First-principles data

Within transition-state theory on r²SCAN+rVV10, the reaction Hf-O + H2O → Hf-OH + H-O of one molecule with one Hf-O bond in HfSiO₄ in the amorphous state (scission of one typical 1.98 Å bond, first shell of attacked Hf: 6 O, of departing O: 1 Si + 1 Hf, O-centered angle involving this bond 134°) (remark: not checked against measurements; a learned potential made the glass; other bonds change too; the search is unsure in glasses with a metal; includes the molecule's move from another atom, where it may react more easily; the attacked bond doesn't fully break; no tunnelling or back reaction) is found to have a log10(k/s⁻¹) at 400 °C, with the molecule already next to the bond of 0.3 and a log10(k/s⁻¹) at 900 °C, with the molecule already next to the bond of 5.7.
Within r2SCAN, the γ-line for a rigid shift of 1/6[112̄] on the (111) plane of Ge (Fd3̄m) (glide set, p-type, free carriers 2×10²⁰ /cm³) is found to have a magnitude of the slip displacement vector of 2.318 angstrom.
Within ωB97M-V//ωB97X-D3(BJ), the gas-phase dissociation IrO2Br → IrOBr + O (remark: not checked against measurements) is found to have a D_0 of 4.71 eV.
Within RPBE//rev-vdW-DF2, CCHC(C)CHO adsorbed on Ru(10-11) (remark: the same calculation in rev-vdW-DF2 missed its lab check) is found to have a ΔE_form with CH₄, H₂O and H₂ gases as the energy reference of 6.61 eV.